Calculated properties

With transition-state theory on r2SCAN+rVV10, we obtain for tetrakis(dimethylamido)hafnium adsorbed on a full inhibitor layer of 2,2,6,6-tetramethyl-3,5-heptanedione (enol) (bound by Hthd + OH* → C11H19O2* + H2O; 1.4 per nm²) on amorphous SiO2 with 4.1 OH per nm² (1.45 nm² cell) (remark: not checked against measurements; one patch of a glass that a learned potential made; the reference layer relaxed to a lower form; the slab has a lower form; with estimated vibrations) a Arrhenius activation energy of molecular desorption (250 °C) of 0.78 eV, a log10 of the prefactor of molecular desorption in s⁻¹ (250 °C) of 19.1, a log10 of the rate constant of molecular desorption in s⁻¹ (150 °C) of 9.7, a log10 of the rate constant of molecular desorption in s⁻¹ (250 °C) of 11.5 and a log10 of the rate constant of molecular desorption in s⁻¹ (350 °C) of 12.7.

With transition-state theory on r2SCAN+rVV10, we obtain for benzaldehyde adsorbed on amorphous Si3N4 with 4.3 NH2 and 4.3 NH per nm² (1.16 nm² cell) (remark: not checked against measurements; one patch of a glass that a learned potential made; the slab has a lower form) a Arrhenius activation energy of molecular desorption (250 °C) of 0.71 eV, a log10 of the prefactor of molecular desorption in s⁻¹ (250 °C) of 17.2, a log10 of the rate constant of molecular desorption in s⁻¹ (150 °C) of 8.7, a log10 of the rate constant of molecular desorption in s⁻¹ (250 °C) of 10.3, a log10 of the rate constant of molecular desorption in s⁻¹ (350 °C) of 11.4 and a log10 of the rate constant of molecular desorption in s⁻¹ (450 °C) of 12.2.